DFT results

1. monoclinic Cd2 Cl6 Cu1 in C2/m: r²SCAN+rVV10 electron mass (along b) 1.5 m_e, electron mass (at 6° from a) 1.7 m_e, electron mass (at 6° from the normal to the ab plane) 18 m_e
2. orthorhombic ordered InI0.75Cl0.25 in Cmmm: r²SCAN+rVV10 electron mass (along a) 0.28 m_e, electron mass (along b) 0.31 m_e, electron mass (along c) 0.32 m_e
3. triclinic C12H13Cl3N4O in P-1: r²SCAN+rVV10 electron mass (at 3° from a) 2.5 m_e, electron mass (at 12° from b) 23 m_e
4. monoclinic C2H6KNO4S2 in P21/c: r²SCAN+rVV10 electron mass (at 6° from the normal to the ab plane) 0.58 m_e, electron mass (at 6° from a) 0.64 m_e, electron mass (along b) 0.83 m_e
5. monoclinic Ac1 Rb2 Se4 Sm1 in P2/m: r²SCAN+rVV10 electron mass (along b) 0.52 m_e, electron mass (at 6° from a) 0.54 m_e, electron mass (at 6° from the normal to the ab plane) 0.76 m_e
6. triclinic Li6 O7 Sn2 in P-1: r²SCAN electron mass (at 11° from [1−10]) 0.45 m_e, electron mass (at 7° from [11−1]) 0.46 m_e, electron mass (at 16° from [101]) 0.51 m_e
7. KRuTeO6 in P312: r²SCAN electron mass (in the ab plane) 1.8 m_e
8. triclinic F9 O3 Ru4 in P1: r²SCAN electron mass (at 6° from [1−10]) 3.0 m_e, electron mass (along [110]) 15 m_e
9. Cs4(SH)2Se in I4/mmm: r²SCAN+rVV10 electron mass (in the ab plane) 0.53 m_e, electron mass (along c) 0.52 m_e
10. tetragonal F4 Fr1 I1 in I4/mcm: r²SCAN electron mass (in the ab plane) 0.95 m_e, electron mass (along c) 1.0 m_e
11. BaPb4Cl10 in R-3m: r²SCAN+rVV10 electron mass (in the ab plane) 0.60 m_e, electron mass (along c) 16 m_e
12. monoclinic Ba6 Ge2 H1 N1 in P21/c: r²SCAN+rVV10 electron mass (at 6° from the normal to the ab plane) 0.53 m_e, electron mass (along b) 0.64 m_e, electron mass (at 6° from a) 1.6 m_e
13. monoclinic Ac1 Pu1 S4 Tl2 in P2/m: r²SCAN+rVV10 electron mass (at 2° from the normal to the bc plane) 2.9 m_e, electron mass (along b) 3.4 m_e, electron mass (at 2° from c) 8.0 m_e
14. orthorhombic Cl7 Np2 Rb1 in Cmmm: r²SCAN+rVV10 electron mass (along c) 6.1 m_e, electron mass (along b) 7.2 m_e, electron mass (along a) 16 m_e
15. hexagonal BaPtO3 (barium platinate) in P63mc: r²SCAN electron mass (in the ab plane) 4.3 m_e, electron mass (along c) 1.1 m_e
16. monoclinic K1 Na3 Pa2 S6 in C2/m: r²SCAN electron mass (along b) 4.6 m_e, electron mass (along c) 5.7 m_e